1. Ruddlesden-Popper K3Ni2F7, evaluated at temperature T = 300 K: r2SCAN+U lattice contribution to the thermal conductivity parallel to a 3.3 W m-1 K-1, b-axis lattice thermal conductivity 3.3 W m-1 K-1, c-axis lattice thermal conductivity 1.6 W m-1 K-1
2. AgScS2 (P-3m1, No. 164), p-type conduction: HSE06 + SOC thermoelectric power (TEP) at 600 K with doping of 1e+18 per cubic centimetre 660 μV/K, thermoelectric power (TEP) at 600 K with doping of 1e+19 per cubic centimetre 465 μV/K, thermoelectric power (TEP) at 600 K with doping of 1e+20 per cubic centimetre 288 μV/K, thermoelectric power (TEP) at 600 K with doping of 1e+21 per cubic centimetre 142 μV/K
3. VO(PO4) (P4/n, No. 85): r2SCAN + SOC relaxation-time-normalized electrical conductivity of the undoped crystal parallel to the a axis at 900 K 0.00016 ×10¹⁸ per Ω m s, conductivity-to-relaxation-time ratio (undoped, c direction, 900 K) 3.8e-05 ×10¹⁸ per Ω m s
4. BaCuAl6 (P4/mmm, No. 123): DFT (r2SCAN) electrical resistivity along the a axis at 300 K 14 μΩ cm, electrical resistivity along the c axis at 300 K 37 μΩ cm
5. SrZr4(PO4)6 (R-3, No. 148): DFT (r2SCAN) constant-volume specific heat capacity at 298 K 0.561 kJ/(kg K)
6. ScOBr (Pmmn): r2SCAN+rVV10 (remark: without LO-TO splitting) ω_max(Γ) 583 1/cm
7. MnSO4 (Cmcm): r2SCAN+U and HSE06 ε_inf 2.73, ionic dielectric constant 5.64, n 1.65, optical anisotropy Δn 0.012, reflectance R (hν < Eg) 0.060, electronic polarizability 6.35 Å³ per formula unit
8. Ba4Nb2WO12 (R3m, No. 160), evaluated at temperature T = 300 K: DFT (r2SCAN) κ_lat 2.1 W m-1 K-1, lattice thermal conductivity without isotope scattering 2.1 W m-1 K-1, lattice thermal conductivity of a polycrystal with 100 nm grains 1.8 W m-1 K-1, thermal diffusivity of the lattice 0.92 mm²/s, volumetric heat capacity at constant volume 2.33 MJ/(m³ K), heat-capacity-weighted mean anharmonic linewidth relative to frequency (%) 3.4